Task: estimate the PBEsol result for the (100) facet of GaAg2Y8 (space group C2/m, No. 12) (8.4 Å film).
Answer: γ_surf 1.24 J m⁻²